| crystal | symmetry | system | functional | strain energy per atom [meV per atom] | uniaxial stress σ (positive in tension) [GPa] |
|---|---|---|---|---|---|
| AlGa3As4 | P3m1 | uniaxial [0001] strain of +1.5% | DFT (PBE) | 2.041 | 1.902 |